DFT results

tetragonal Ni15Al4Sn [P4/mmm, no. 123]
functional: r2SCAN
mean Bader basin volume (Ni): 12.7 Å³
mean Bader basin volume (Al): 5.1 Å³
mean Bader basin volume (Sn): 14.3 Å³

Cu5Ag [P4/mmm]
functional: r2SCAN
nearest neighbours (Cu–Cu): 2.50 Å
nearest neighbours (Ag–Ag): 2.67 Å

trigonal BaLaPt2Zn2 [P-3m1, no. 164]
functional: r2SCAN
field gradient Vzz (Ba): -10.8 ×10²¹ V/m²
field gradient's asymmetry (Ba): 0.00
quadrupole coupling size (Ba): 61.6 MHz
highest NQR line (Ba): 30.8 MHz
field gradient Vzz (La): -0.66 ×10²¹ V/m²
field gradient's asymmetry (La): 0.00

monoclinic Fe4OF7 [Cm, no. 8]
functional: r²SCAN+U
hole mass (along b): 15 m_e

orthorhombic ordered ScPt2Ga0.5Al0.5 [Amm2, no. 38]
functional: r2SCAN
resistivity times mean free path along worst axis: 25.0 ×10⁻¹⁶ Ω m²

VMnCoSi [F-43m]
functional: r2SCAN
site moments (V): 0.59 μB
site moments (Mn): -0.59 μB
site moments (Co): 1.05 μB

orthorhombic ScMnGa [Imma, no. 74]
functional: r2SCAN
remark: metallic, and in good metals electrons carry most of the heat
bulk over shear modulus: 1.34
longitudinal sound speed: 5.49 km/s
transverse sound speed: 3.36 km/s
mean sound speed: 3.71 km/s
Debye temperature: 429 K
minimum lattice thermal conductivity: 1.0 W/(m K)

orthorhombic CaMg2Ni [Cmcm, no. 63]
functional: r2SCAN
elastic constant (C11): 61.3 GPa
elastic constant (C12): 33.6 GPa
elastic constant (C13): 42.6 GPa
elastic constant (C22): 56.4 GPa
elastic constant (C23): 27.7 GPa
elastic constant (C33): 75.4 GPa

Pd4Ag3Au [I4/mmm]
functional: r2SCAN
states at the Fermi level per eV per atom of its element (Pd 4d): 0.50
states at the Fermi level per eV per atom of its element (Ag 4d): 0.071
states at the Fermi level per eV per atom of its element (Au 5d): 0.12

tetragonal YIrC [P42/mmc, no. 131]
functional: r2SCAN
plasma frequency: 4.89 eV
rms Fermi velocity: 6.22 ×10⁵ m/s
resistivity times mean free path: 14.1 ×10⁻¹⁶ Ω m²
lowest plasma frequency: 2.84 eV
highest plasma frequency: 5.65 eV
resistivity times mean free path along best axis: 11.2 ×10⁻¹⁶ Ω m²

alpha-KYW
functional: r²SCAN shifted to the HSE06 gap
refractive index at 589 nm (at 63° from c): 2.07
refractive index at 589 nm (at 22° from a): 2.11
refractive index at 589 nm (along b): 2.11
experiment: refractive index = 2.01 (monoclinic I2/c, at 1000 nm, middle principal value)

cubic TiTaCrMn [F-43m, no. 216]
functional: r2SCAN
nearest neighbours (Ta–Cr): 2.64 Å
nearest neighbours (Ti–Cr): 2.64 Å
nearest neighbours (Ti–Mn): 2.64 Å

Sr2Ag2In3 [C2/m]
functional: r2SCAN
states at the Fermi level: 0.41 per eV per atom

Pd2AsTe [P21/c]
functional: r2SCAN
field gradient Vzz (As): 6.38 ×10²¹ V/m²
field gradient's asymmetry (As): 0.50
quadrupole coupling size (As): 48.0 MHz
highest NQR line (As): 25.0 MHz
field gradient Vzz (Te): 13.8 ×10²¹ V/m²
field gradient's asymmetry (Te): 0.22

monoclinic Rb2SmTbO4 [P2/m, no. 10]
functional: r2SCAN
electron mass (at 6° from [10−1]): 0.53 m_e
electron mass (along b): 0.68 m_e
electron mass (along [101]): 0.69 m_e

Fe4Te3Se [Imm2]
functional: r²SCAN+rVV10
field gradient Vzz (Fe): 4.30 ×10²¹ V/m²
field gradient's asymmetry (Fe): 0.88
field gradient Vzz (Se): 5.00 ×10²¹ V/m²
field gradient's asymmetry (Se): 0.48

monoclinic PbInSe2Br [P21/m, no. 11]
functional: r²SCAN+rVV10
mean Bader basin volume (Pb): 29.6 Å³
mean Bader basin volume (In): 18.8 Å³
mean Bader basin volume (Se): 32.1 Å³
mean Bader basin volume (Br): 39.4 Å³

orthorhombic Ag2HgSnTe2S2 [Fmm2, no. 42]
functional: r²SCAN+rVV10
sunlight absorbed by an opaque piece: 71 %
daylight through a 10 nm film: 52 %
width of hyperbolic range: 0.00 eV
mean interband ε2 from 800 to 2500 nm: 3.5

orthorhombic Sn4OSe3 [Pmn21, no. 31]
functional: r²SCAN+rVV10
mean Bader charge (Sn): 0.98 e
mean Bader charge (O): -1.31 e
mean Bader charge (Se): -0.87 e

tetragonal InGeWO6 [P42nm, no. 102]
functional: r²SCAN+U shifted to the HSE06 gap
refractive index at long wavelengths: 2.24
electronic permittivity: 5.04
refractive index at 589 nm: 2.36
birefringence at long wavelengths: 0.103
birefringence at 589 nm: 0.119
onset of direct absorption at 1 per μm: 2.88 eV

Ru3B [Cmcm]
functional: r2SCAN
interband ε2 (3 eV): 23
interband ε2 (5 eV): 9.7

Sr2Cu3AgGa4 [P-4m2]
functional: r2SCAN
colour CIELAB (L*): 89
colour CIELAB (a*): -1
colour CIELAB (b*): 6
colour CIELAB (C*): 6

triclinic C12H16O7 [P-1, no. 2]
functional: r²SCAN+rVV10
energy above hull: 227 meV/atom
cohesive energy: 4.71 eV/atom
density: 1.49 g/cm³

cubic Mn2MoAl [Fm-3m, no. 225]
functional: r2SCAN
bulk modulus: 132 GPa